Compound & System & Theory & Remark & Result \\
\hline
Mg in place of one Ta atom 1.2 Å below the Si-terminated TaSi2(10-12) surface & Mg relaxes off the site & r2SCAN+rVV10 on rescaled rev-vdW-DF2 geometries & the same calculation in rev-vdW-DF2 missed its lab check on pure metals & Mg_Ta defect formation energy with chemical potentials from solid Mg and solid Ta 1.06 eV; segregation energy E_seg with respect to the same type of site at a depth of 4.2 Å (negative if this site is favoured) -1.99 eV \\
substitutional Ni at the Sc site 0.2 Å below the Al/Sc-terminated Al3Sc(111) surface & - & RPBE on rescaled rev-vdW-DF2 geometries & the same calculation in rev-vdW-DF2 missed its lab check on pure metals & E_f(Ni_Sc) referenced to solid Sc and FM bulk Ni 1.32 eV; segregation energy E_seg with respect to the same type of site at a depth of 4.9 Å (negative if this site is favoured) -0.42 eV \\
Br in place of one Al atom 2.2 Å below the Al/Rh-terminated RhAl(110) surface & - & BEEF-vdW on rescaled rev-vdW-DF2 geometries & the same calculation in rev-vdW-DF2 missed its lab check on pure metals & ΔE for host + HBr(g) → host with Br replacing one Al + ½ H2(g) + Al(s) 5.59 eV; segregation energy E_seg with respect to the same type of site at a depth of 4.3 Å (negative if this site is favoured) -0.49 eV \\
Si in place of one Mo atom 1.7 Å below the Si-terminated hexagonal MoSi2(10-11) surface & Si moves off-site on relaxation & rev-vdW-DF2 & this method missed its lab check on pure metals & Si_Mo defect formation energy with chemical potentials from solid Si and solid Mo 1.95 eV; segregation energy E_seg with respect to the same type of site at a depth of 4.6 Å (negative if this site is favoured) -2.17 eV \\
substitutional N at the Ti site 3.8 Å below the Si/Ti-terminated Ti5Si3(0001) surface & N moves off-site on relaxation & rev-vdW-DF2 & this method missed its lab check on pure metals & substitution energy of N for Ti (N referenced to gas-phase NH3 minus 3/2 H2, Ti to solid Ti) 3.25 eV \\
substitutional Sb at the Si site 0.3 Å below the Ni/Si-terminated NiSi(111) surface & c > a > b cell setting & BEEF-vdW on rescaled rev-vdW-DF2 geometries & the same calculation in rev-vdW-DF2 missed its lab check on pure metals & substitution energy of Sb for Si (Sb referenced to gas-phase SbH3 minus 3/2 H2, Si to solid Si) -1.73 eV; segregation energy E_seg with respect to the same type of site at a depth of 4.9 Å (negative if this site is favoured) -1.80 eV \\
Ti on Ta's site in amorphous Ta50C25N25 & mean over sites & PBEsol on r2SCAN geometries & not checked against measurements; a learned potential made the glass & substitutional formation energy referenced to bulk Ti and bulk Ta -0.77 eV \\
single Al-for-Si substitution 0.4 Å under the terminating Sc plane of ScSi(010) & axes c < a < b & rev-vdW-DF2 & this method missed its lab check on pure metals; run without spin, though it may be magnetic & Al_Si defect formation energy with chemical potentials from solid Al and solid Si 0.65 eV \\
Al/Ni-terminated (110) face of NiAl with one phosphorus atom substituted at a top-layer aluminum site & - & rev-vdW-DF2 & this method missed its lab check on pure metals & substitution energy of P for Al (P referenced to gas-phase PH3 minus 3/2 H2, Al to solid Al) -0.11 eV; segregation energy E_seg with respect to the same type of site at a depth of 4.2 Å (negative if this site is favoured) -0.96 eV \\
one magnesium atom incorporated on the titanium sublattice of C54-type TiSi2 at 1.0 Å below the silicon-terminated (111) face & lattice constants ordered a < b < c & r2SCAN+rVV10 on rescaled rev-vdW-DF2 geometries & the same calculation in rev-vdW-DF2 missed its lab check on pure metals; the clean surface is partly reconstructed & Mg_Ti defect formation energy with chemical potentials from solid Mg and solid Ti 1.84 eV; segregation energy E_seg with respect to the same type of site at a depth of 4.7 Å (negative if this site is favoured) -1.13 eV \\
single W_Al defect 2.8 Å beneath the Al-terminated RuAl(100) surface & - & r2SCAN+rVV10 on rescaled rev-vdW-DF2 geometries & the same calculation in rev-vdW-DF2 missed its lab check on pure metals & W_Al defect formation energy with chemical potentials from solid W and solid Al 0.61 eV; segregation energy E_seg with respect to the same type of site at a depth of 5.8 Å (negative if this site is favoured) 0.35 eV \\
W in place of one Ta atom 2.2 Å below the Ta(110) surface & - & r2SCAN+rVV10 on rescaled rev-vdW-DF2 geometries & the same calculation in rev-vdW-DF2 missed its lab check on pure metals & W_Ta defect formation energy with chemical potentials from solid W and solid Ta -0.16 eV; segregation energy E_seg with respect to the same type of site at a depth of 4.6 Å (negative if this site is favoured) 0.05 eV \\
single B-for-Ni substitution 0.7 Å under the terminating Si plane of NiSi2(111) & - & BEEF-vdW on rescaled rev-vdW-DF2 geometries & the same calculation in rev-vdW-DF2 missed its lab check on pure metals & substitution energy ΔE_sub (B source: BH3 gas minus 3/2 H2, Ni sink: bulk ferromagnetic Ni) 1.76 eV; segregation energy E_seg with respect to the same type of site at a depth of 3.8 Å (negative if this site is favoured) -0.43 eV \\
Ag substituting for one Mo atom 4.0 Å beneath the stepped Mo(321) surface & - & r2SCAN+rVV10 on rescaled rev-vdW-DF2 geometries & the same calculation in rev-vdW-DF2 missed its lab check on pure metals & Ag_Mo defect formation energy with chemical potentials from solid Ag and solid Mo 1.98 eV \\
substitutional Mg impurity at a lattice site 4.6 Å beneath the (10-10) surface of Ru & - & RPBE on rescaled rev-vdW-DF2 geometries & the same calculation in rev-vdW-DF2 missed its lab check on pure metals & Mg_Ru defect formation energy with chemical potentials from solid Mg and solid Ru 0.61 eV \\
single W_Si defect 4.5 Å beneath the Si-terminated IrSi(011) surface & c > a > b cell setting & r2SCAN+rVV10 on rescaled rev-vdW-DF2 geometries & the same calculation in rev-vdW-DF2 missed its lab check on pure metals; a whole plane shifted sideways, so it may depend on the slab's size & W_Si defect formation energy with chemical potentials from solid W and solid Si 2.29 eV \\
Cl in place of one Si atom in the top plane of the Si-terminated MnP-type RhSi(011) surface & off-site relaxation of Cl, indices for a cell with b < a < c & RPBE on rescaled rev-vdW-DF2 geometries & the same calculation in rev-vdW-DF2 missed its lab check on pure metals; metastable, as the impurity lies lower away from the site & ΔE for host + HCl(g) → host with Cl replacing one Si + ½ H2(g) + Si(s) 1.29 eV; segregation energy E_seg with respect to the same type of site at a depth of 4.2 Å (negative if this site is favoured) -2.68 eV \\
W-site V in amorphous W2N & sample mean, one value per site & RPBE on r2SCAN geometries & not checked against measurements; a learned potential made the glass & substitutional formation energy referenced to bulk V and bulk W -0.60 eV \\
Ti in place of one Co atom 0.1 Å below the Co/Si-terminated CoSi(100) surface & - & BEEF-vdW on rescaled rev-vdW-DF2 geometries & the same calculation in rev-vdW-DF2 missed its lab check on pure metals; the clean slab may be magnetic & incorporation energy of Ti in place of Co with respect to crystalline Ti and ferromagnetic crystalline Co 0.35 eV \\
single Zn_Si defect 1.9 Å beneath the Si-terminated NbSi2(10-12) surface & - & BEEF-vdW on rescaled rev-vdW-DF2 geometries & the same calculation in rev-vdW-DF2 missed its lab check on pure metals & Zn_Si defect formation energy with chemical potentials from solid Zn and solid Si 1.43 eV; segregation energy E_seg with respect to the same type of site at a depth of 4.1 Å (negative if this site is favoured) 0.23 eV \\
substitutional N impurity at a lattice site 3.7 Å beneath the (110) surface of Cu & N moves off-site on relaxation & r2SCAN+rVV10 on rescaled rev-vdW-DF2 geometries & the same calculation in rev-vdW-DF2 missed its lab check on pure metals & substitution energy of N for Cu (N referenced to gas-phase NH3 minus 3/2 H2, Cu to solid Cu) 3.72 eV \\
substitutional Mo impurity at a lattice site 4.7 Å beneath the (111) surface of Al & - & RPBE on rescaled rev-vdW-DF2 geometries & the same calculation in rev-vdW-DF2 missed its lab check on pure metals & Mo_Al defect formation energy with chemical potentials from solid Mo and solid Al -0.88 eV \\
Pt_Ta substitutional defect in amorphous Ta50Si20N30 & sample mean, one value per site & PBEsol on r2SCAN geometries & not checked against measurements; a learned potential made the glass & substitutional formation energy referenced to bulk Pt and bulk Ta 1.09 eV \\
Al-terminated Al3Ti(110) with one Al atom in the surface plane replaced by W & - & BEEF-vdW on rescaled rev-vdW-DF2 geometries & the same calculation in rev-vdW-DF2 missed its lab check on pure metals & W_Al defect formation energy with chemical potentials from solid W and solid Al 2.45 eV; segregation energy E_seg with respect to the same type of site at a depth of 5.4 Å (negative if this site is favoured) 0.94 eV \\